Simulation summary

We ran r2SCAN on a neutral Ru monovacancy (V_Ru) (site 3 of 5) in monoclinic Ru5Rh [No. 12] (supercell size: 36 atoms) and found that its density of states within about 0.4 eV of the Fermi level is 0.900 states/eV per atom.
When a neutral Ga-on-Te antisite defect (Ga_Te) in a sheet of Ga2TeSe (supercell size: 32 atoms) is calculated with HISS, the theoretical widest gap near the Fermi level is 0.776 eV, the theoretical gap between filled and empty levels is 0.676 eV, the net spin moment of the cell is 1 μB and the largest spin moment on one atom is 0.141 μB.
When Sn substituting for Ge in BaMgAgGe2 [I-4m2] (1 in 10) is calculated with HSE06, the density of states within about 0.4 eV of the Fermi level is 0.242 states/eV per atom.
When Bi incorporated on the Sr sublattice (Bi_Sr) in rhombohedral RaSrBr4 [No. 166] (1 out of 4) is calculated with HSE06, the net spin moment of the cell is 1 μB and the largest spin moment on one atom is 0.480 μB.
We ran r2SCAN+SOC on ZrTa3C4 [Pmmm] and found that its density of states within about 0.4 eV of the Fermi level is 0.306 states/eV per atom.
We ran BLYP on the (10-10) surface of trigonal Ca2H3Br [No. 164] (slab thickness = 10.0 Å) and found that its theoretical band gap is 2.35 eV.
We ran MS1 on the (100) surface of tetragonal Nb8Ir [No. 139] (slab thickness = 9.7 Å) and found that its density of states within about 0.2 eV of the Fermi level is 1.099 states/eV per atom.
We ran PET-OMat-S (machine-learned potential) on the (100) surface of HfPdCuSi2 [I-4m2] (7.5 Å film) and found that its surface energy is 1.74 J/m2.